Calculated properties

HSE06 ΔSCF on r2SCAN+rVV10 geometries run on hydroxylated α-cristobalite SiO2(101) (single silanols, 4.9 OH/nm²), C atom (in C7H20HfN3; bonded to 2 H, N and C; one of 2 alike) of the adsorbed product of the step O-Hf(NEtMe)3* + MeNH2 → O-Hf(NHMe)(NEtMe)2* + HNEtMe (earlier: Hf(NEtMe)4 binds at O-H and loses NEtMe as HNEtMe), 0.61 nm⁻² coverage (remark: its lab check passed, but had no case like this; the product may have lower forms) finished: carbon 1s ionisation energy referred to the adsorbate-free surface's vacuum level after calibration against a single measured line = 290.67 eV